Simulation summary

Formula & Symmetry & Functional & Enthalpy of formation [eV atom⁻¹] \\
\hline
La$_6$In$_2$CO & #123 & MACE-MPA-0 (machine-learned potential) & -0.94 \\
ScInN2 & P3m1 & PET-OMAD-S (machine-learned potential) & -0.91 \\